Calculated properties

1. chalcopyrite AgGaS2 (space group I-42d), Vac_Ga^× center, supercell size: 32 atoms, reference: pure elements: PBE (remark: doubtful: it includes the strain energy of another functional's geometry) formation energy 3.94 eV
2. triclinic SiO2 (space group P1), Vac_O^× center (site 4 of 8), 24-atom host supercell, Si-rich regime: AM05 (remark: doubtful: it includes the strain energy of another functional's geometry) formation energy 1.48 eV
3. InGa2P3 (space group P63mc), neutral Ga vacancy (site 1 of 2), 36-atom cell, from the pure elements: r2SCAN+D4+SOC (remark: doubtful: it includes the strain energy of another functional's geometry) formation energy 4.80 eV
4. TiTaNi4 (space group F-43m), neutral Ni-on-Ta antisite, 24-atom cell, from the pure elements: PBE formation energy -0.27 eV
5. orthorhombic CuInPI (space group I212121), Vac_P^× center, supercell size: 32 atoms, reference: pure elements: PET-OMat-S+D3(BJ) (machine-learned potential) formation energy 1.06 eV
6. hexagonal Sc5Al3N8 (space group P-6m2), Al_Sc^× center (site 3 of 3), supercell size: 48 atoms, reference: pure elements: LDA (remark: doubtful: it includes the strain energy of another functional's geometry) formation energy 1.06 eV
7. rhombohedral GaAlAsSb (space group R3m), As_i^× center, supercell size: 28 atoms, reference: pure elements: SevenNet-0+D3(BJ) (machine-learned potential) formation energy 1.79 eV
8. Sn3GeO8 (space group Immm), neutral O vacancy (site 1 of 3), 24-atom cell, from the pure elements: PW91 (remark: doubtful: it includes the strain energy of another functional's geometry) formation energy 3.67 eV